DFT results

CrRh (P4/mmm), (110) slab, 9.2 Å thick
functional: v2-sregTM
DOS within ~0.2 eV of EF: 1.284 states/eV per atom
spin polarization around the Fermi energy: 47.32 %
largest single-site spin moment (m_max): 3.426 μB